formula & system & functional & spin-up minus spin-down electron count in the atom's Voronoi cell [electrons] \\
\hline
m-hafnium oxide & Ir in an interstitial position, charge +2, spin 1/2, about Ci symmetry, nucleus: Hf with 7 O at 2.04 to 2.23 Å, 7.03 Å from the atom with the most spin, mean of 2 alike & r2SCAN on HSE06 geometries & 0.000 \\